crystal; space group; system; method; remark; Te 3d BE shift vs. pristine crystal [eV]; initial-state contribution to the Te 3d core-level shift relative to the perfect crystal [eV]; final-state term of the Te 3d CLS (referenced to the defect-free bulk) [eV]
zinc-blende cadmium(II) telluride; F-43m, no. 216; v_Cd, charge -2, atom: Te with 3 Cd at 2.78 Å, 2.6 Å from the defect; r2SCAN ΔSCF; such values missed their lab check, which had only other elements; -0.97; -0.97; 0.00